ωB97X-D3(BJ) predicts that the gas-phase abstraction Ir(EtCp)(chd) + CH3 → Ir(cyclo[CH2CHCHCHCHCH])(EtCp) + CH4 (chd: 1,3-cyclohexadiene) has a reaction entropy change ΔS at 298 K and a pressure of 1 bar of 8.4 J/(mol K) and a ZPE correction to ΔH_rxn of 1.5 kJ/mol.
harmonic transition-state theory on RPBE//rev-vdW-DF2 predicts that the reaction Ni(Me-amd)2* → Ni(Me-amd)* + Me-amd* on Ni-terminated δ-Ni2Si(100) (axes b < a < c) precovered with 6.4 CH3 per nm² (1.57 nm² cell, Me-amd: N,N'-dimethylacetamidinate) (remark: the surface itself rearranges; the layer rearranges into a higher form than its reference, and a lower one may exist; the barrier may be too high, as the path starts above the reactants' lowest state; the saddle has no imaginary mode on a rigid slab; DFT didn't follow the whole path; the saddle is mainly another motion than the bond's breaking; may be too fast, as any rise to the separated fragments isn't counted; the reactant is unbound in this method, so this means little) has a base-10 logarithm of the forward reaction rate constant in s⁻¹ at 200 °C of 3.0, a base-10 logarithm of the forward reaction rate constant in s⁻¹ at 300 °C of 4.6 and a base-10 logarithm of the forward reaction rate constant in s⁻¹ at 400 °C of 5.7.
r²SCAN predicts that TiSi2 (Strukturbericht C54), (113) twin boundary, Al on Ti site (A = 0.72 nm² per solute, unit cell set with c > b > a) (remark: not checked against measurements) has a ΔE_seg for the lowest-energy segregation site, bulk TiSi2 substitutional reference (negative = attractive) of -1.39 eV.
HSE06-D3(BJ)//r2SCAN+rVV10 predicts that the etch step (*CH2)(*O)2SiF + HF(g) + NH3(g) → (*CH2)(*O)SiF2 + *OH + NH3(g) (HF breaking the Si-O back bond, with NH3 as the proton's relay; CH2 in place of one of the site's O neighbours) on SiO2(101) surface in the α-cristobalite phase with a silanol number of 4.9 OH/nm² (single silanols) (cell area 1.63 nm²) (remark: not checked against measurements; a better way to the gas may need less) has a desorption energy E_des of the volatile product of 0.59 eV.